DFT (PBEsol) predicts that a (010)-oriented ordered Sn0.5Ge0.25Si0.25 surface (No. 6) (6.4 Å film, hydrogen-capped) has an EA of 3.3 eV.
r²SCAN+D3(BJ) gives Cl substituting for S (site 4 of 6) in ScSb3S6 (P21/m) (1 in 24) (remark: doubtful) a c-axis length of 11.54 Å.
TM predicts that gallium-site zinc (site 2 of 3) in Y2IrPd3Ga4 (No. 115) (1 in 12) has a DOS near EF (about ±0.4 eV) of 0.550 states/eV per atom.
HSE06 hybrid DFT predicts that a (110)-oriented LaNi2GeSb surface (No. 129) (4.3 Å film) (remark: doubtful) has a WF of 4.1 eV.
DFT (PBEsol) predicts that the (10-11) surface of ZrFe6Ge6 (P6/mmm) (3.8 Å film) (remark: not the ground state) has a surface formation energy of 1.7 J/m².
mTASK gives CuSnSb (P3m1) a DOS near EF (about ±0.2 eV) of 0.341 states/eV per atom and an avg. Fermi velocity vF of 11.48 10⁵ m/s.
DFT (PBEsol) predicts that Ag substituting for Cu in Nb5Cu4Si4 (I4/m) (1 in 12) has a DOS near EF (about ±0.4 eV) of 0.344 states/eV per atom.
r²SCAN+D3(BJ) gives ordered SnS0.75Se0.5Te0.75 (No. 156) a DOS near EF (about ±0.4 eV) of 0.224 states/eV per atom.
HSEsol gives a (11-20)-oriented Sr2ScBiO6 surface (No. 148) (5.8 Å film) an ionization potential (IP) of 6.4 eV.
r2SCAN meta-GGA predicts that bismuth-site germanium in a sheet of CuZnBi (1 in 8) has a unit-cell edge length a of 3.185 Å, a lattice constant b of 3.854 Å, a thickness between the outermost atoms of 6.521 Å, a mean distance between the dopant and its 6 nearest neighbours of 2.779 Å and a relative change in area per atom of -2.417 %.
r2SCAN meta-GGA predicts that a (10-10)-oriented CaLa2ZrO6 surface (No. 148) (5.2 Å film) has an ionization potential (IP) of 4.9 eV.
r2SCAN meta-GGA gives mercury-site antimony in wurtzite-stannite Cu2HgSiS4 (1 in 4) a unit-cell edge length a of 7.815 Å, a lattice constant b of 6.348 Å, a c-axis length of 6.284 Å, a mean distance between the dopant and its 4 nearest neighbours of 2.768 Å and a volume change per atom of 1.413 %.
DFT-LDA predicts that the (100) surface of CaPtH4 (Immm) (9.6 Å film) has an EA of 4.1 eV.
HSE06 hybrid DFT gives Se substituting for S (site 1 of 2) in Mg5MnS6 (C2/m) (4.17% Se) a unit-cell edge length a of 6.381 Å, a lattice constant b of 11.05 Å, a c-axis length of 6.381 Å, a mean distance between the dopant and its 6 nearest neighbours of 2.666 Å and a volume change per atom of 0.672 %.
optB86b-vdW gives ordered Pb3SnSe1.5Te2.5 (No. 38) a computed energy gap between occupied and unoccupied states of 0.052 eV.
rVV10 gives a neutral native zinc interstitial in ZnSbI (No. 63) (30-atom cell, from the pure elements) an E_f of 1.1 eV.